Computed values

beta-Si₃N₄, Au_Si center, net spin 0 μB at charge -1 and 1 μB at charge -2, in a metastable form at charge -2
functional: DD-r²SCAN
remark: the spin is unsure; a lower electronic state was found; such values missed their lab check
PL band width W(0 K) for electron capture by the -1 state: 0.40 eV
PL band width W(0 K) for hole capture by the -2 state: 0.41 eV

4H-SiC (space group P63mc), vacancy of Si next to a vacancy of Si, on the hexagonal site of Si and the quasi-cubic site of Si, net spin 6 μB at charge -2 and 5 μB at charge -3, in a metastable form at charge -2 and -3
functional: r²SCAN
remark: the same atoms are lower as another defect; the pair isn't bound at some charges; such values missed their lab check
PL band width W(0 K) for hole capture by the -3 state: 0.35 eV

monoclinic HfO₂ (space group P2₁/c, #14), Coᵢ center, net spin 1 μB at charge +2 and 2 μB at charge +1
functional: DD-r²SCAN
remark: a lower electronic state was found; such values missed their lab check
PL band width W(0 K) for electron capture by the +2 state: 0.63 eV

C (space group Fd3̄m, #227), Mo_C center, net spin 0 μB at charge +2 and 1 μB at charge +1
functional: r²SCAN
remark: a lower electronic state was found; one charge would lose its carrier to a band; such values missed their lab check
PL band width W(0 K) for electron capture by the +2 state: 0.18 eV

β-Ga₂O₃ (space group C2/m, #12), As_O center, on the O site with 3 Ga neighbours at a mean 1.91 Å, net spin 1 μB at charge 0 and 0 μB at charge -1
functional: HSE
remark: one charge is never the lowest (negative U); the host also self-traps holes; such values missed their lab check
PL band width W(0 K) for hole capture by the -1 state: 0.46 eV

zinc-blende GaAs, V_As center, net spin 0 μB at charge +1 and 1 μB at charge 0
functional: DD-r²SCAN
remark: one charge is never the lowest (negative U); such values missed their lab check
PL band width W(0 K) for hole capture by the 0 state: 0.13 eV

ZnGaInO₄ (space group P2/m, #10), (V_O + V_Zn) complex, with its cations ordered, on the O site with 2 Ga + 2 Zn neighbours at a mean 1.99 Å, net spin 1 μB at charge +1 and 0 μB at charge 0
functional: HISS
remark: one charge is never the lowest (negative U); such values missed their lab check
PL band width W(0 K) for electron capture by the +1 state: 0.54 eV

diamond-cubic Ge, Cr_Ge center, net spin 2 μB at charge 0 and 3 μB at charge -1
functional: r²SCAN
remark: may be a broken-symmetry spin state; such values missed their lab check
PL band width W(0 K) for hole capture by the -1 state: 0.08 eV

bixbyite In₂O₃, Li_In center, on the In site with 6 O neighbours at a mean 2.19 Å, net spin 1 μB at charge +1 and 0 μB at charge 0
functional: HISS
remark: the same atoms are lower as another defect; such values missed their lab check
PL band width W(0 K) for electron capture by the +1 state: 0.50 eV

wurtzite GaN (space group P6₃mc, #186), Mn_Ga center, net spin 4 μB at charge 0 and 5 μB at charge -1
functional: HISS
remark: such values missed their lab check
PL band width W(0 K) for electron capture by the 0 state: 0.56 eV
PL band width W(0 K) for hole capture by the -1 state: 0.46 eV

CuAu-type In₀.₅Ga₀.₅As, In_As center, net spin 1 μB at charge +1 and 0 μB at charge 0
functional: DD-r²SCAN
remark: such values missed their lab check
PL band width W(0 K) for electron capture by the +1 state: 0.12 eV

diamond cubic Si (space group Fd-3m), Au on Si's site next to interstitial F, net spin 0 μB at charge +2 and 1 μB at charge +1
functional: DD-r²SCAN
remark: it has rearranged away from the named sites; such values missed their lab check
PL band width W(0 K) for electron capture by the +2 state: 0.08 eV

quartz (SiO₂) (space group P3₂21, #154), Cd_Si center, net spin 1 μB at charge +1 and 0 μB at charge 0
functional: HISS
remark: it has rearranged away from the named sites; the same atoms are lower as another defect; such values missed their lab check
PL band width W(0 K) for electron capture by the +1 state: 0.62 eV

monoclinic ZrO2 (space group P21/c), S on O's site, on the O site with 3 Zr neighbours at a mean 2.09 Å, net spin 1 μB at charge +1 and 0 μB at charge 0
functional: r²SCAN
remark: it has rearranged away from the named sites; one charge is never the lowest (negative U); such values missed their lab check
PL band width W(0 K) for electron capture by the +1 state: 0.57 eV

alpha-Al₂O₃ (space group R3̄c, #167), V_O center, net spin 0 μB at charge +2 and 1 μB at charge +1
functional: r²SCAN
remark: such values missed their lab check
PL band width W(0 K) for electron capture by the +2 state: 0.76 eV
PL band width W(0 K) for hole capture by the +1 state: 0.75 eV

3C-GaP, Tc on Ga's site, net spin 1 μB at charge +1 and 0 μB at charge 0
functional: DD-r²SCAN
remark: such values missed their lab check
PL band width W(0 K) for electron capture by the +1 state: 0.13 eV
PL band width W(0 K) for hole capture by the 0 state: 0.12 eV